Calculations on near-interfacial O_i defect in an a-Al2O3/a-In3GaZn2O8 stack (3.6 Å into the amorphous Al2O3 from interface 1, bonded to 1 Al + 1 In + 1 O at charge +1, bonded to 3 Al at charge -2) with TASK (remark: one site in one model; one charge is only metastable; the glass itself may hold the carrier; its depth differs with its charge; the same calculation in HSE06 missed its lab check) yield an E_t − E_v (+1/0), a-In3GaZn2O8 of -0.26 eV.